Simulation summary

Compound, Symmetry, Functional, Remark, SnS2–SiS2 mixing energy (I-42d endmembers as reference) [meV per atom]
monoclinic SnSi3S8, "C2, #5", HSE06, doubtful: it includes the strain energy of another functional's geometry, -2.725